Computed values

compound; system; functional; remark; activation barrier for a jump into an adjacent vacant Ni site [eV]
Sn-for-Ni substitution in amorphous Ni50Zr50; mean across local environments, one per site; r²SCAN; "not checked against measurements; a learned potential made the glass; only 2 sites gave a value; sites were chosen for an easy hop of the host's atom"; 0.34